Calculated properties

Formula	Symmetry	System	Method	Remark	Equilibrium activation energy of diffusion by W vacancies, from its most stable site (W-rich) [eV]	Equilibrium activation energy of diffusion by W vacancies, from its most stable site (C-rich) [eV]
WC	P-6m2	Fe impurity, chemical-potential range limited by precipitation of the pure elements or by vacancies forming spontaneously, without other compounds as competing phases	PBEsol on r2SCAN geometries	the same calculation in r2SCAN missed its lab check	10.37	9.88